Ba-Mg-In compound BaMg<sub>2</sub>In<sub>3</sub> [P6<sub>3</sub>/mmc] / DFT-r2SCAN / permittivity at 633 nm (ε1): -13 / permittivity at 633 nm (ε2): 16
SrSnF6 [Fm-3m] / r2SCAN shifted to the HSE06 gap / onset of direct absorption at 10 per μm: 8.93 eV / direct absorption at 589 nm: 0.00 per μm / efficiency of an ideal solar cell 0.5 μm thick by direct absorption: 0.0 %
YAsS<sub>3</sub> [Ama2] / r2SCAN+rVV10 / electrons per atom (filled shells, Y 4d): 1.6 / electrons per atom (filled shells, As 4s): 1.8 / band centre from the valence band top (filled shells, As 4s): -10.28 eV / electrons per atom (filled shells, As 4p): 2.7 / electrons per atom (filled shells, S 3p): 4.6 / band centre from the valence band top (filled shells, S 3p): -2.51 eV
BaS<sub>2</sub> (barium disulfide) [Immm] / r2SCAN+rVV10 / field gradient Vzz (Ba): 6.23 ×10²¹ V/m² / field gradient's asymmetry (Ba): 0.22 / quadrupole coupling size (Ba): 35.6 MHz / highest NQR line (Ba): 17.9 MHz / field gradient Vzz (S): 27.5 ×10²¹ V/m² / field gradient's asymmetry (S): 0.07
La-Ga compound La<sub>4</sub>Ga<sub>3</sub> [R-3m] / DFT-r2SCAN / mean Bader basin volume (La): 27.6 Å³ / mean Bader basin volume (Ga): 32.2 Å³
Ir<sub>2</sub>Ga<sub>2</sub>Si (iridium gallium silicide) [P-3m1] / DFT-r2SCAN / absorption of a small sphere in water (400 to 700 nm): 15 μm²/μm³ / absorption of a small sphere in water (700 to 1350 nm): 8.8 μm²/μm³
Ga<sub>2</sub>AlN<sub>3</sub> (gallium aluminum nitride) [Imm2] / DFT-r2SCAN / gap slope with pressure: 36.2 meV/GPa / calculated gap slope with log volume: -7.29 eV / calculated least direct gap slope with log volume: -7.29 eV / hydrostatic bulk modulus: 201 GPa
Mg-Zr compound MgZr<sub>3</sub> [Pmmn] / DFT-r2SCAN / resistivity times mean free path along worst axis: 28.0 ×10⁻¹⁶ Ω m²
Au<sub>4</sub>Ga<sub>3</sub>Sb<sub>3</sub> (gold gallium antimonide) [P3m1] / DFT-r2SCAN / shear modulus: 11.3 GPa / Young's modulus: 32.6 GPa / Poisson ratio: 0.44 / density: 10.2 g/cm³ / hydrostatic bulk modulus: 85.3 GPa / universal anisotropy index: 1.7
Sr-Ca-Au compound Sr<sub>3</sub>Ca<sub>4</sub>Au<sub>4</sub> [Immm] / DFT-r2SCAN / field gradient Vzz (Ca): 0.65 ×10²¹ V/m² / field gradient's asymmetry (Ca): 0.41 / quadrupole coupling size (Ca): 0.641 MHz / highest NQR line (Ca): 0.135 MHz
Sc3Mn2Si3 [Cmcm] / DFT-r2SCAN / bulk modulus: 99 GPa
Er<sub>4</sub>Po<sub>3</sub>S<sub>4</sub> [C2/m] / r2SCAN+rVV10 (remark: 4f levels left out) / calculated band gap: 1.18 eV
Sc<sub>2</sub>ZrMoO<sub>8</sub> (scandium zirconium molybdenum oxide) [Cmmm] / r2SCAN shifted to the HSE06 gap / refractive index at long wavelengths: 2.28 / electronic permittivity: 5.18 / refractive index at 589 nm: 2.38 / birefringence at long wavelengths: 0.230 / birefringence at 589 nm: 0.268 / Abbe number: 15
Hf-Co-Pd compound Hf<sub>8</sub>Co<sub>3</sub>Pd [C222] / DFT-r2SCAN / net moment: 0.07 μB per atom
MnOF [P4<sub>1</sub>2<sub>1</sub>2] / r2SCAN+U / calculated least direct gap: 0.60 eV
Ac<sub>3</sub>Mg<sub>2</sub>TcO<sub>9</sub> (actinium magnesium technetium oxide) [P-3m1] / DFT-r2SCAN / net moment: 0.13 μB per atom